- Pt-Ni-Zn compound Pt6NiZn2 in Fmmm, orthorhombic, neutral Pt vacancy (next to 2 Ni, 8 Pt and 2 Zn), 27-atom cell: DFT-PBEsol density of states within about 0.4 eV of the Fermi level 0.958 states/eV per atom, spin polarisation near the Fermi level -9.96 %, largest spin moment on one atom 0.343 μB
- SrCa2Pd2 in P4/mbm, Ni substituting for Pd, 1 in 12: DFT-HSE06 density of states within about 0.4 eV of the Fermi level 0.377 states/eV per atom
- Nb-Mn-In compound NbMn4In in F-43m, cubic, Pb dopant on an In site, 1 in 4: DFT-HSE06 density of states within about 0.4 eV of the Fermi level 0.448 states/eV per atom, spin polarisation near the Fermi level -22.62 %, net spin moment of the cell 53.94 μB, largest spin moment on one atom 3.684 μB
- iron monoboride in Cmcm, orthorhombic, Ag dopant on a Fe site, 1 in 12: OFR2 density of states within about 0.4 eV of the Fermi level 0.657 states/eV per atom, spin polarisation near the Fermi level -42.82 %, net spin moment of the cell 11.65 μB, largest spin moment on one atom 1.180 μB
- tantalum boride Ta3B4 in Immm, orthorhombic, Nb dopant on a Ta site (12-fold site), 1 in 15: HISS density of states within about 0.4 eV of the Fermi level 0.220 states/eV per atom
- niobium palladium germanide NbPdGe in P-62m, hexagonal, neutral interstitial H atom, 27-atom cell: DFT-PBEsol density of states within about 0.4 eV of the Fermi level 0.663 states/eV per atom
- Ta-Nb-Fe compound TaNb3Fe8 in R3m, rhombohedral, Al dopant on a Fe site (site 2 of 4), 1 in 32: DFT-r2SCAN density of states within about 0.4 eV of the Fermi level 0.948 states/eV per atom, spin polarisation near the Fermi level 29.85 %, net spin moment of the cell 66.39 μB, largest spin moment on one atom 2.531 μB
- Hf-Au-Zn compound HfAu5Zn4 in P4/mmm, tetragonal, Ga dopant on a Zn site (site 1 of 2), 1 in 16: DFT-r2SCAN density of states within about 0.4 eV of the Fermi level 0.363 states/eV per atom